Calculated properties

According to rev-vdW-DF2, a bilayer of GaSe-type GaInS2 (S-In-Ga-S from the bottom) on GaSe-type GaInS2 (S-Ga-In-S from the bottom) sliding from AbbA BccB to AbbA CaaC stacking (site order: bottom to top, uppercase = anion) (remark: the same calculation in r2SCAN+rVV10 missed its lab check) has a shear soliton width (Frenkel-Kontorova model) of 3.86 nm. At the TASK level, an O vacancy with 2 N in place of 2 O beside it near the interface of amorphous HfO₂ on amorphous In₃GaZn₂O₈ (0.5 Å from interface 1 on the amorphous In₃GaZn₂O₈ side) (remark: one site in one model; shallow levels aren't counted; involves a charge at which two N have bonded as N2 or its anion; the defect moves or rebonds away from this site) shows an equilibrium charge state for E_F = E_VBM of a-In₃GaZn₂O₈ of 6 e. At the PBEsol (partly with r²SCAN force constants) + T-matrix level, a vacancy on O's site in bixbyite In2O3 (Ia-3) (charge +2) (remark: not checked against measurements; the defect's scattering is probably a little low; a charged defect's resonance can depend on the cell's size; the change in the bonds probably reaches beyond the atoms calculated; a lower structure may have been missed; this charge state may not be the stable one) shows a first (lowest) phonon-scattering resonance frequency, from phase shifts, whether sharp or broad of 3.1 THz. At the HSE06 ΔSCF level, an O atom (bonded to 2 Si at 1.62 to 1.64 Å with an angle of 131°; 4.7 Å from the defect's centre; 0.9 Å into the amorphous SiO2 from the Si0.75Ge0.25/SiO2 interface at the channel's upper face) at a Si vacancy with added 4 H (charge 0; 3.0 Å into the Si0.75Ge0.25 from the Si0.75Ge0.25/SiO2 interface at the channel's upper face) in a stack of HfO₂ with an interfacial layer of SiO₂ on Si₀.₇₅Ge₀.₂₅(001) strained to match silicon (remark: atoms' shifts narrowly missed their lab check; one small model of the interface; the alloy is an ordered stand-in) shows an O 1s CLS vs. the same atom with the defect absent of 0.04 eV. According to LDA, antipolar orthorhombic (Pbca) HfO₂ doped with 6.25 cat.% Sn (ε_xx = ε_yy = 0% referred to the polar phase's (111) plane, this phase's own lowest-energy orientation, one SQS realization, Hf₃₀Sn₂O₆₄) (remark: not checked against measurements) has a shortest axis of the pseudocubic unit cell of 4.960 Å, a pseudocubic lattice parameter b_pc, with a_pc ≤ b_pc ≤ c_pc of 5.003 Å and a pseudocubic long-axis length of 5.180 Å. At the HSE06-D3(BJ)//r²SCAN+rVV10 level, the reaction La(acnac)2* + F* + Hacnac(g) → La(acnac)3* + HF(g) (acnac = 4-iminopent-2-en-2-olate) at a top La atom (originally bonded to 9 F) on (0001) LaF₃ surface (surface unit cell of 1.33 nm²) (remark: not checked against measurements; a state may be metastable; crowded by its periodic images) shows an energy of reaction for ligand uptake of 1.18 eV. At the r²SCAN+rVV10 level, one adsorbed Si atom on an Ru(10-10) substrate (remark: this method missed its lab check on barriers; the slab's magnetism may be an artefact) shows an E_a for hopping along the fast-diffusion direction of 0.623 eV and an E_d (hopping, second easiest direction) of 1.323 eV. At the ωB97X-D3(BJ) level, the product complex of the gas-phase protolysis Ir(MeCp)(chd) + HBr → Ir(chd)Br + MeCpH (singlet; MeCpH: 1-methylcyclopentadiene, chd: 1,3-cyclohexadiene) shows a d(H–C) for the bond formed by the reaction of 1.10 Å and a MBO(H–C) for the bond formed during the reaction of 0.95. According to optB88-vdW//rev-vdW-DF2, Al(CH3)2 adsorbed on Al-terminated γ-TiAl(110) precovered with 8.8 Cl per nm² (1.37 nm² cell) (remark: the same calculation in rev-vdW-DF2 missed its lab check on clean surfaces; the surface itself rearranges; the layer rearranges into a lower form than its reference; an adsorbed state may be short-lived; the search may have missed a lower arrangement of the layer; may include a further rebuilding of the surface; the layer is metastable; it binds differently on the clean surface) has a change in adsorption energy relative to the clean surface (positive = weaker binding) of -0.04 eV. At the transition-state theory on rev-vdW-DF2//r²SCAN+rVV10 level, the reaction N-H* + Si2H6 → N-SiH2(SiH3)* + H2 (first ligand exchange) on β-Si₃N₄(0001) with NH₂ at 6.0 × 10¹⁴ cm⁻² and NH at 6.0 × 10¹⁴ cm⁻² (1.50 nm² surface cell) (remark: r2SCAN+rVV10 missed its lab check on barriers) shows a log10 of the rate constant (s⁻¹) for reaction from the adsorbed state at 300 °C of 1.2 and a log10 of the rate constant (s⁻¹) for reaction from the adsorbed state at 400 °C of 2.8. According to ωB97M-V/SMD//B3LYP-D4, water-induced Si–Cl bond scission in the Si(SiH₃)₃–Cl cluster model of post-halogen-etch Si in aqueous media (4 additional explicit water molecules, pure water, associative mechanism) (remark: this method missed its lab check) has a ΔE_elec of the reactant complex vs. separated reactants of -31.8 kJ/mol, a TS1 electronic energy relative to the free reactants (Si-O bond forms) of -30.4 kJ/mol, an electronic energy of the adduct intermediate relative to the separated reactants of -40.2 kJ/mol, an electronic energy of TS2 (Si-Cl bond cleavage and H transfer) relative to the separated reactants of -32.5 kJ/mol and a ΔE_elec of the product complex vs. separated reactants of -51.3 kJ/mol. At the HSE06 level, diffusion of interstitial Ta in monoclinic zirconia (path: the lowest for long-range travel along one line, charge +2) (remark: a rival form or path lies close; the supercell may bias an open shell's anisotropy; not checked against measurements) shows a slope of migration energy vs. tensile biaxial strain in the (001) plane of -96 meV/% and a change in migration barrier per unit tensile strain, uniaxial stress along [100] of 17 meV/%. At the LAK on r²SCAN geometries level, an In atom (with a share of the trapped electrons; neighbours O at 2.23, 2.34, 2.36 and 2.60 Å; nearest metal In at 3.09 Å; 1.5 Å from the defect) at an O vacancy with one H 4.4 Å away (charge -1; as H on metal; the missing O was bonded to 3 In; the metals nearest to the vacant site are In at 1.5 Å, In at 2.2 Å, Ga at 2.5 Å, In at 2.7 Å and In at 3.5 Å) in amorphous InGaZnO_x (In/Ga/Zn molar ratio 3/1/2) (remark: such values missed their lab check, which had only other elements; a learned potential made the glass; it may ionize in a larger cell; metals trap two of the electrons, and in HSE06 such forms are almost never as stable as charge +1; includes a lasting rearrangement of the glass) shows a ¹¹⁵In nuclear quadrupole coupling constant (C_Q) of -304 MHz and a η (EFG) of 0.56. At the harmonic transition-state theory on r²SCAN+rVV10//rev-vdW-DF2 level, the reaction CH3CH2I* → CH2CH2I* + H* on Mo(110) precovered with 5.3 Br per nm² (1.12 nm² cell) (remark: the same calculation in rev-vdW-DF2 missed its lab check on clean surfaces' barriers; the layer rearranges into a higher form than its reference, and a lower one may exist; the saddle is mainly another motion than the bond's breaking; further bonds break past the saddle) shows a log10 of the forward rate constant in s⁻¹ at 200 °C of 8.9, a log10 of the forward rate constant in s⁻¹ at 300 °C of 9.6 and a log10 of the forward rate constant in s⁻¹ at 400 °C of 10.1. At the harmonic transition-state theory on rev-vdW-DF2 level, the dissociation of adsorbed HCHO into adsorbed HCO and H on the Rh(111) surface precovered with 1.9 MeCp ligands per nm² (1.57 nm² surface supercell) (remark: this method missed its lab check on clean surfaces' barriers; any barrier to entering the layer is left out) shows a log10 of the reactive uptake coefficient at 300 °C, excluding site blocking by the layer of 0.0. At the DD-RSH-CAM level, a Pb-on-Ga substitution in ordered Ga₀.₁₂₅Al₀.₈₇₅N (#8) (ordered alloy) (remark: this method missed its lab check) shows a maximum stable charge state, q_max of 1 e and a minimum stable charge q_min of -1 e. At the HSE06 level, interstitial O in HfZrO4 (Pc) (net spin 0 μB at charge 0 and 1 μB at charge -1) (remark: one charge is never the lowest (negative U)) shows a (0/−) charge transition level above the VBM of 2.89 eV and a (0/−) charge transition level below the CBM of 2.72 eV. At the ωB97M-V/C-PCM//B3LYP-D4 level, the aqueous cleavage of the Si-O bond of Si(OH)3-OSi(OH)3 (a cluster model of SiO2) by HF (2 further explicit waters, etchant at 1 mol/L, associative path) (remark: this method missed its lab check; the change with temperature is unreliable) shows a log10 of the per-bond transition state theory rate in s⁻¹ at 80 °C in 1 M etchant of 1.5. At the ωB97M-V//ωB97X-D3(BJ) level, BH₂⁺ formation via neutral loss of NiPr₂ from BH₂(NiPr₂)⁺ in the gas phase (remark: not checked against measurements) shows a dissociation energy (T = 0 K) of 5.17 eV. At the ωB97M-V/SMD//B3LYP-D4 level, the first transition structure in the reaction where the OH⁻ anion cleaves the Si–N bond of Si(NH₂)₃–NH₂ (a molecular model of silicon nitride) in water (2 further explicit waters, etchant at 1 mol/L, associative path; at this point: Si-O forms and H transfer) shows a WBI of the Si–N bond to the leaving group of 0.74, an IAO net charge q(Si) of the central atom of 1.71 e, an IAO atomic charge on the departing N atom of -1.07 e and a Wiberg bond index of the forming Si–O bond of 0.18. According to harmonic transition-state theory on RPBE//rev-vdW-DF2, the surface reaction Al(CH₃)₂Cl_ad → Al(CH₃)₂_ad + Cl_ad on Al-terminated Al₃Ta(110) in the presence of 5.7 coadsorbed I per nm² (1.4 nm² surface supercell) (remark: the layer rearranges into a higher form than its reference, and a lower one may exist; any barrier to entering the layer is left out; may be too fast, as any rise to the separated fragments isn't counted) has a log10 of the reactive uptake coefficient at 300 °C, excluding site blocking by the layer of -11.7. At the r2SCAN level, Al_Cd-doped wurtzite CdS (P63mc, 2.78% of Cd sites, 5.5×10²⁰ cm⁻³) (without spin-orbit coupling, r2SCAN+rVV10 cell size and shape kept as before doping, periodically spaced neutral dopants) (remark: the same calculation in HSE06 missed its lab check) shows a height of the Fermi level above the valence band top of 2.574 eV, an energy upshift ΔE of the fundamental absorption edge of 1.059 eV, an electron effective mass from the plasma frequency of 0.378 m_0 and a bare free-carrier plasmon energy of 1.42 eV. According to r2SCAN, O at an interstitial site near the interface between (11-20)-oriented 4H-SiC and its SiO₂ overlayer (depth of 0.6 Å in amorphous SiO₂ from interface 1, 2 Si neighbor(s) in charge state +2, 2 Si neighbor(s) in charge state -2) (remark: one site in one model; the defect moves or rebonds away from this site; the same calculation in HSE06 missed its lab check) has a Hubbard U of the defect level, U_eff, with q = +1 as the middle charge state of -0.33 eV. According to LAK on r²SCAN geometries, hexagonal SiC (4H, P6₃mc) containing 7.6×10²⁰ Mn atoms/cm³ in place of 1.56% of the Si atoms (neutral dopant in a periodic supercell, quasi-cubic site with 4 C neighbors, undoped r2SCAN lattice parameters, 3m site symmetry, without SOC) (remark: not checked against measurements; another form is close in energy, and other methods may prefer it) has a calculated first moment of the lowest majority-spin in-gap impurity band above the VBM of 1.34 eV, a calculated E_min(IB, majority spin) − E_VBM for the lowest in-gap impurity band of 1.17 eV, a calculated top of the lowest majority-spin impurity band in the gap above the valence band edge of 1.47 eV, an electron filling of the lowest-lying majority-spin impurity band within the bandgap of 50 %, a Mn character of the lowest majority spin in-gap impurity band of 47 % and a share on Mn's neighbours of the lowest majority-spin impurity band in the gap of 26 %.